First-principles data

An O atom (bonded to 3 In and 1 Ga; 3.25 Å from the defect) at interstitial H (charge -1; as a hydroxyl; nearest metals Ga at 2.4 Å, Zn at 2.5 Å, Ga at 2.8 Å, Ga at 2.9 Å and In at 3.0 Å) in non-crystalline In–Ga–Zn oxide with [In]:[Ga]:[Zn] = 4:2:3 was studied in r²SCAN (remark: such values missed their lab check; a learned potential made the glass; it may ionize in a larger cell; metals trap two of the electrons, and in HSE06 such forms are almost never as stable as charge +1; includes a lasting rearrangement of the glass), where its ¹⁷O quadrupolar coupling constant C_Q equals -2.60 MHz and its quadrupolar asymmetry equals 0.34.

A H_i center in zinc-blende aluminum arsenide (space group No. 216) (q = -1) was studied in r²SCAN, where its H self-force constant along the softest principal axis equals 2.3 eV/Å², its intermediate principal value of the onsite force-constant tensor Φii of the hydrogen atom equals 3.8 eV/Å² and its H self-force constant along the stiffest principal axis equals 4.6 eV/Å².

A Cu_i center in tetragonal lead titanate was studied in HSE06 (remark: a lower state may be missing; less sure for a partly filled d or f shell; the host's gap is unsure; this method missed its lab check), where its (2+/+) double donor level above the valence band equals 1.79 eV and its (2+/+) double donor level below the conduction band equals 1.36 eV.

Within ωB97M-V//r2SCAN+rVV10, α-cristobalite SiO2(101) with 4.9 OCH3 per nm² and adsorbed AlCl3 (coverage 0.61 per nm², reacted: split into AlCl2 (on O) and CH3Cl (with CH3 from the surface, unbound), 1 Al-Cl bond opened) (remark: not checked against measurements; counts from the monomer, though the vapour can be largely dimers; other products may be lower) is found to have an adsorption energy of the reacted state relative to the gas-phase molecule (negative if exothermic) of -1.77 eV.